monoclinic HfO2(001) on amorphous SiO2, O atom (bonded to 1 Si at 1.57 Å and 1 Hf at 2.00 Å with an angle of 152°; 3.1 Å from the defect's centre; 1.5 Å into the amorphous SiO2 from the interface) at an O vacancy with added 2 H (charge -2; 1.2 Å into the monoclinic HfO2 from the interface) in a stack
functional: HSE06 ΔSCF
remark: atoms' shifts narrowly missed their lab check; one small model of the interface
O 1s chemical shift relative to the same atom in the absence of the defect: -0.72 eV

HfO2(001) (monoclinic, hydroxylated, bridging OH at 7.6 nm⁻²), O atom (in CHO2; bonded to C; accepting 2 H bonds from O) of reacted HCOOH (split into CHO2 (on Hf) and H (on O)), surface coverage 0.95 nm⁻²
functional: PBEsol ΔSCF on r²SCAN+rVV10 geometries
remark: not checked against measurements; other products may be lower
O 1s binding energy shift relative to O bonded to C in gas-phase HCOOH: -1.92 eV

amorphous HfO2 on amorphous InGaZn4O7, O atom (bonded to 1 In at 2.00 Å, 1 Hf at 2.00 Å and 1 Zn at 2.04 Å; bonded to the added In; 1.2 Å into the amorphous HfO2 from the interface) at In on Hf's site (charge -1; 0.6 Å into the amorphous HfO2 from the interface) in a stack
functional: HSE06 ΔSCF
remark: atoms' shifts narrowly missed their lab check; one small model of the interface
O 1s chemical shift relative to the same atom in the absence of the defect: -0.41 eV

TiN(111)/orthorhombic Hf0.5Zr0.5O2/TiN(111) stack, O atom (bonded to 2 Ti at 2.14 to 2.33 Å and 3 Zr at 2.22 to 2.37 Å; 2.4 Å from the defect's centre; 1.5 Å outside the electrode's outer plane that the polarization points towards) at a Ti vacancy (in the electrode's outer plane that the polarization points towards) in a stack
functional: PBEsol ΔSCF on r²SCAN geometries
remark: atoms' shifts narrowly missed their lab check; one small model of the interface; atoms move off their sites; the stack's own moments are left out; the shift's zero is unsure by a few tenths of an eV
chemical shift of the O 1s line relative to its mean in defect-free orthorhombic Hf0.5Zr0.5O2 3 to 5.5 Å from the metal: -0.22 eV
initial-state part of the O 1s shift (relative to the mean line 3 to 5.5 Å from the metal in the orthorhombic Hf0.5Zr0.5O2 without the defect): 0.33 eV
final-state (screening) part of the O 1s shift (relative to the mean line 3 to 5.5 Å from the metal in the orthorhombic Hf0.5Zr0.5O2 without the defect): -0.55 eV

pristine (0001) facet of hexagonal-phase La2O3, surface O atom (bonded to 3 La, and to Ru of the adsorbate; 0.1 Å above the adsorbate-free surface's top heavy atom) beside intact adsorbed RuO4, surface coverage 0.83 nm⁻²
functional: HSE06 ΔSCF on r²SCAN+rVV10 geometries
remark: its lab check passed, but had no case like this; the substrate's O line converged slowly; a little less sure, as it converged slowly
O 1s CLS relative to the substrate component: 0.48 eV

amorphous oxide of Ga and Zn in the atomic ratio 2:1, O atom (neighbours Ga at 1.85 Å (which has 4 O), Ga at 1.93 Å (3 O), Zn at 2.08 Å (4 O); 3.7 Å from the defect) at an O vacancy holding one H (charge -1; as H on metal; the missing O was bonded to 2 Ga and 1 Zn; nearest metals Ga at 1.8 Å, Ga at 1.9 Å, Ga at 3.1 Å, Ga at 3.1 Å and Zn at 3.3 Å)
functional: HSE06 ΔSCF on r²SCAN geometries
remark: not checked against measurements; a learned potential made the glass; metals trap two of the electrons; without the cell's charged background, about 0.2 eV higher per unit of positive charge
O 1s core-level shift (CLS) from the mean O binding energy in the pristine film: 0.02 eV

amorphous In-Ga-Zn oxide (In:Ga:Zn = 5:1:6), O atom (neighbours Zn at 1.85 Å (which has 3 O), Ga at 1.85 Å (4 O), Zn at 2.00 Å (4 O), Zn at 2.40 Å (4 O); 3.93 Å from the defect) at an O vacancy (charge +2; the missing O was bonded to 1 In and 3 Zn; nearest metals Zn at 2.2 Å, In at 2.3 Å, Zn at 2.3 Å, Zn at 2.9 Å and Zn at 3.7 Å)
functional: r²SCAN ΔSCF
remark: not checked against measurements; a learned potential made the glass; includes a lasting rearrangement of the glass; without the cell's charged background, about 0.2 eV higher per unit of positive charge
O 1s core-level shift (CLS) from the mean O binding energy in the pristine film: 0.88 eV

α-cristobalite SiO2(101) with OSiMe3 and OH coverages of 2.4 and 2.4 nm⁻², O atom (in O2S; bonded to S, and to Si of the surface) of reacted SO2 (turned into CH3O2S (with CH3 from the slab, on Si)), surface coverage 0.61 nm⁻²
functional: HSE06 ΔSCF on r²SCAN+rVV10 geometries
remark: not checked against measurements; one of several forms of this termination; other products may be lower
O 1s binding energy shift relative to O bonded to S in gas-phase SO2: -2.87 eV

SiO2 layer on the (001) surface of silicon, O atom (bonded to 2 Si at 1.60 to 1.62 Å with an angle of 163°; 2.7 Å from the defect's centre; 3.8 Å into the amorphous SiO2 from the interface) at a Si dangling bond (backed by three O) with added CH3 (charge 0; 2.8 Å into the amorphous SiO2 from the interface) in a stack
functional: r²SCAN ΔSCF on HSE06 geometries
remark: atoms' shifts narrowly missed their lab check; one small model of the interface
O 1s chemical shift relative to the same atom in the absence of the defect: -0.20 eV

amorphous oxide of In and Zn in the atomic ratio 2:1, O atom (of a hydroxyl; neighbours In at 2.21 Å (which has 5 O), In at 2.25 Å (6 O), In at 2.45 Å (6 O); H at 0.975 Å; 0.98 Å from the defect) at interstitial H (charge +1; as a hydroxyl; nearest metals In at 2.6 Å, In at 2.6 Å, In at 2.6 Å, In at 2.7 Å and Zn at 2.8 Å)
functional: HSE06 ΔSCF on r²SCAN geometries
remark: a learned potential made the glass; includes a lasting rearrangement of the glass; without the cell's charged background, about 0.2 eV higher per unit of positive charge
O 1s core-level shift (CLS) from the mean O binding energy in the pristine film: 1.93 eV